## CaRh4Sn2Y (P-6m2, #187)
r2SCAN+SOC results
DOS within ~0.2 eV of EF: 0.598 states/eV per atom

## monoclinic C5V6(110) slab (C2/m, #12), 8.4 Å thick layer
PBEsol results
DOS within ~0.2 eV of EF: 0.694 states/eV per atom

## Au4Si, (110) thin film, approximately 8 Å thick, with Cd on the outermost Au sites
optB88-vdW results
DOS within ~0.2 eV of EF: 0.421 states/eV per atom

## AuPd3Zn4 (P4/mmm, #123)
r2SCAN+SOC results
DOS within ~0.2 eV of EF: 0.276 states/eV per atom

## HfZr3Nb, (010) film, about 14 Å thick (on the ordered crystal's own axes), with Sc for the outermost Zr
HSE03 results
DOS within ~0.2 eV of EF: 1.166 states/eV per atom

## AgLaY4(101) slab (P4/mmm, #123), 10.4 Å thick layer
PBEsol results
DOS within ~0.2 eV of EF: 1.507 states/eV per atom

## CoIr2(100) slab (C2/m, #12), 18.6 Å thick layer
BLYP results
DOS within ~0.2 eV of EF: 1.303 states/eV per atom
spin polarisation near the Fermi level: -6.52 %
largest atomic spin magnetic moment: 1.546 μB

## Ag6Mg8Sn, (10-11) thin film, ~13 Å thick, indexed on the ordered crystal's axes, outermost Ag replaced by Li
r2SCAN results
DOS within ~0.2 eV of EF: 0.377 states/eV per atom